{"formula": "Ru (elemental ruthenium)", "sg": "P6_3/mmc", "case": "unsupported 0.27-nm-thick nanosheet with (11-20) faces, made, 2-layer slab at 300 K, current in the [0001] direction", "xc": "RPBE on rescaled r2SCAN geometries", "remark": "not checked against measurements; functionals differ widely on its moments", "ballistic-limit G/W [G₀/nm]": 3.47, "specific ballistic conductance Gb/A [×10¹⁵ S/m²]": 0.982, "ballistic conductance per unit area relative to bulk": 0.595, "relative conductivity σ/σ_bulk (constant-τ approximation, same τ for both)": 0.217, "percentage of ballistic conductance carried by majority-spin electrons [%]": 44}
{"formula": "RuAl (ruthenium monoaluminide)", "sg": "Pm-3m", "case": "unsupported 1.48-nm-thick nanosheet with (110) faces, made, 7-layer slab at 300 K, current in the [1-10] direction", "xc": "PBEsol + non-self-consistent spin-orbit coupling on rescaled r2SCAN geometries", "remark": "not checked against measurements; functionals differ widely on its moments", "G_ball/W (ΔEF = -0.2 eV) [G₀/nm]": 17.9, "G_ball/W (ΔEF = -0.1 eV) [G₀/nm]": 16.6, "G_ball/W (ΔEF = +0.1 eV) [G₀/nm]": 14.8, "G_ball/W (ΔEF = +0.2 eV) [G₀/nm]": 13.7}
{"formula": "Mo2N (dimolybdenum nitride)", "sg": "I4_1/amd", "case": "unsupported 0.37-nm-thick nanosheet with (101) faces, made, 6 atomic planes, both surfaces ending in Mo 0.94 Å above the adjacent Mo/N plane as cut, [1-1-1] transport direction, at 300 K", "xc": "PBEsol on rescaled r2SCAN geometries", "remark": "not checked against measurements", "G_ball/W (ΔEF = -0.2 eV) [G₀/nm]": 5.14, "G_ball/W (ΔEF = -0.1 eV) [G₀/nm]": 5.55, "G_ball/W (ΔEF = +0.1 eV) [G₀/nm]": 5.66, "G_ball/W (ΔEF = +0.2 eV) [G₀/nm]": 4.77}
{"formula": "NiSi2 (nickel disilicide)", "sg": "Fm-3m", "case": "unsupported 1.24-nm-thick nanosheet with (111) faces, made, 12 atomic layers thick, terminated on each side by Si 0.78 Å above the next Ni plane before relaxation, current in the [10-1] direction at 300 K", "xc": "RPBE on rescaled r2SCAN geometries", "remark": "not checked against measurements", "ballistic-limit G/W [G₀/nm]": 8.81, "specific ballistic conductance Gb/A [×10¹⁵ S/m²]": 0.540, "ballistic conductance per unit area relative to bulk": 0.906, "relative conductivity σ/σ_bulk (constant-τ approximation, same τ for both)": 0.786}